{"compound": "monoclinic O2Zr", "system": "Y-on-Zr substitution paired with a Cl-on-O substitution (Y_Zr–Cl_O), charge +1, spin 1/2, on the O site with 3 Zr at a mean 2.09 Å, about C1 symmetry, nucleus: O with 4 Zr at 2.17 to 2.28 Å, 2.82 Å from the atom with the most spin", "method": "HSE06", "remark": "this charge is never the stable one", "principal component of A(¹⁷O) with the smallest absolute value [MHz]": -0.65, "¹⁷O A-tensor eigenvalue of intermediate magnitude [MHz]": -0.71, "¹⁷O HFC principal value A_ii (greatest in magnitude) [MHz]": -12.6, "A_iso^core(¹⁷O) [MHz]": 3.11}
{"compound": "alpha-Al2O3", "space_group": "R-3c", "system": "S on O's site, charge +1, spin 1/2, about C2 symmetry, nucleus: O with 4 Al at 1.87 to 2.07 Å, 2.69 Å from the atom with the most spin, mean of 2 alike", "method": "HSE06", "remark": "this charge is never the stable one", "principal component of A(¹⁷O) with the smallest absolute value [MHz]": -11.6, "¹⁷O A-tensor eigenvalue of intermediate magnitude [MHz]": -11.7, "¹⁷O HFC principal value A_ii (greatest in magnitude) [MHz]": -53.6, "A_iso^core(¹⁷O) [MHz]": 11.4}
{"compound": "monoclinic HfO2", "space_group": "P21/c", "system": "In-on-Hf substitution paired with an In-on-Hf substitution (In_Hf–In_Hf), charge -1, spin 1/2, about C1 symmetry, nucleus: O with 2 Hf at 2.01 to 2.13 Å and 1 In at 2.11 Å, 2.78 Å from the atom with the most spin", "method": "HSE06", "remark": "this charge is never the stable one", "principal component of A(¹⁷O) with the smallest absolute value [MHz]": -2.08, "¹⁷O A-tensor eigenvalue of intermediate magnitude [MHz]": -2.34, "¹⁷O HFC principal value A_ii (greatest in magnitude) [MHz]": -24.6, "A_iso^core(¹⁷O) [MHz]": 6.06}
{"compound": "MgO", "space_group": "Fm-3m", "system": "B on Mg's site next to Li on Mg's site, charge -1, spin 1/2, about Cs symmetry, nucleus: O with 5 Mg at 1.96 to 2.05 Å, 2.75 Å from the atom with the most spin", "method": "HSE06", "principal component of A(¹⁷O) with the smallest absolute value [MHz]": -40.9, "¹⁷O A-tensor eigenvalue of intermediate magnitude [MHz]": -40.9, "¹⁷O HFC principal value A_ii (greatest in magnitude) [MHz]": -55.1, "A_iso^core(¹⁷O) [MHz]": 2.93}
{"compound": "β-Ga2O3", "space_group": "C2/m", "system": "F on O's site next to Li on Ga's site, charge 0, spin 1/2, on the Ga site with 4 O at a mean 1.84 Å and the O site with 3 Ga at a mean 1.91 Å, about C1 symmetry, nucleus: O with 2 Ga at 1.89 to 2.02 Å and 1 Li at 1.95 Å, with the most spin", "method": "HSE06", "principal component of A(¹⁷O) with the smallest absolute value [MHz]": 67.7, "¹⁷O A-tensor eigenvalue of intermediate magnitude [MHz]": 70.5, "¹⁷O HFC principal value A_ii (greatest in magnitude) [MHz]": -314, "A_iso^core(¹⁷O) [MHz]": 109}
{"compound": "quartz (O2Si)", "space_group": "P3221", "system": "interstitial Na paired with a Zr-on-Si substitution (Na_i–Zr_Si), charge 0, spin 1/2, about C1 symmetry, nucleus: O with 2 Si at 1.62 Å, 3.03 Å from the atom with the most spin", "method": "HSE06", "remark": "this charge is never the stable one", "principal component of A(¹⁷O) with the smallest absolute value [MHz]": -18.1, "¹⁷O A-tensor eigenvalue of intermediate magnitude [MHz]": -18.2, "¹⁷O HFC principal value A_ii (greatest in magnitude) [MHz]": -20.4, "A_iso^core(¹⁷O) [MHz]": 0.01}